With DFT-r2SCAN, we obtain for B20 cobalt monosilicide a heat of formation of -0.48 eV/atom. Experimentally, it has a formation enthalpy of -100.4 kJ/mol (298 K).

With DFT-r2SCAN, we obtain for LiCoMnO4 [P4322] a shear modulus of 81 GPa and a Young modulus of 208 GPa.

Calculations on tetragonal zinc indium selenide [I-4] with DFT-HSE06 yield a calculated minimum direct band gap of 1.94 eV. Experimentally, ZnIn2Se4 (I-4) has a smallest direct gap of 1.82 eV (thiogallate, 300 K, optical).

Calculations on tetragonal MgAl2Te4 [I-4] with AFQMC on the volume (with the RPA's size correction) yield a bulk modulus from auxiliary-field quantum Monte Carlo of 32.3 GPa, a volume from auxiliary-field quantum Monte Carlo of 32.21 A^3/atom and an AFQMC volume correction of -2.2 %.

Calculations on the (111) surface of Rb2LiAlF6 [Fm-3m] with DFT-r2SCAN yield a γ_surf of 0.33 J/m^2.

Calculations on orthorhombic LiSb3O4Cl2 [Amm2] with r2SCAN+rVV10 yield a heat of formation of -1.55 eV/atom.

With r2SCAN+rVV10, we obtain for Sr5Bi2Se2S6 [P-3m1] a heat of formation of -1.79 eV/atom.

Calculations on hexagonal InMo3Te3 [P63/m] with r2SCAN+rVV10 yield a heat of formation of -0.28 eV/atom.

With DFT-r2SCAN, we obtain for half-Heusler LiGaSi a theoretical density of 3.52 g/cm^3, a formation energy ΔE_cp relative to the most competing phases of 46 meV atom⁻¹ and an atomisation energy per atom of 3.24 eV/atom.

With r2SCAN+rVV10, we obtain for monoclinic RhSbAs [P21/c] a shear modulus of 83 GPa and a Young modulus of 206 GPa.

With DFT-r2SCAN, we obtain for the tetragonal Fe3Co4Ge(112) surface [P4/mmm] a γ_surf of 2.34 J/m^2.

Calculations on monoclinic Hf2S3 [C2/m] with DFT-r2SCAN yield a heat of formation of -1.76 eV/atom.

Calculations on the (111) surface of MoNi4As2 [P42/mnm] (no spin) with DFT-r2SCAN yield a γ_surf of 1.20 J/m^2.

Calculations on the monoclinic potassium hexachlorotellurate(011) surface [P21/c] with r2SCAN+rVV10 yield a γ_surf of 0.16 J/m^2.

With r2SCAN+U, we obtain for LiNbO3-type FeInO3 [R3c] a highest magnetic moment on any atom of 3.93 Bohr magnetons, a spontaneous magnetization of 0.00 T and a min(E_non-FM) − E_FM of -162 meV per magnetic atom.

Calculations on monoclinic BaBi2Mo4O16 [C2/c] with DFT-HSE06 yield a calculated band gap E_g of 3.90 eV.

With DFT-HSE06, we obtain for orthorhombic LaErO3 [Pnma] (remark: 4f levels left out) a calculated band gap E_g of 6.41 eV.

Calculations on Mg3FeO4 [C2/m] (gap: HSE06, wavelength: 589, thickness: 500) with an independent-particle absorption spectrum (r2SCAN+U, shifted to HSE06's gap) yield a calculated offset of the absorption edge above E_g of 1.53 eV, a real refractive index (589 nm) of 1.85 and a Δn at 589 nm of 0.017.

With DFT-r2SCAN, we obtain for the tetragonal RuTaO4(110) surface [I41md] a work function of 6.28 eV.

Calculations on rhombohedral CaGeTe2 [R-3m] (light: 638, lifetime: 1, gap: HSE06, bands: semilocal) with AMSET (on r2SCAN's bands) yield an electron mobility in the cell of 61.9 cm²/(V s) and a μ_h in the photovoltaic cell of 21.7 cm²/(V s).

Calculations on tetragonal LiScSb [P4/nmm] with the RPA on a second structure type (on r2SCAN's orbitals) yield a RPA energy difference (half-Heusler minus reference structure) of 187 meV atom⁻¹ and an unsigned energy difference vs. the MgAgAs-type half-Heusler structure (RPA) of 187 meV atom⁻¹.

Calculations on the orthorhombic ordered CuTe0.75S0.25(001) surface [Pmn21] with r2SCAN+rVV10 yield a γ_surf of 0.41 J/m^2.

Calculations on rhombohedral YBi3O6 [R-3] with DFT-r2SCAN yield an atomic volume of 17.3 A^3/atom.

With diffusion Monte Carlo on cohesion (with LDA's fixed nodes, against r2SCAN), we obtain for beta-silylpotassium a DMC correction to the cohesive energy of 0.04 eV/atom.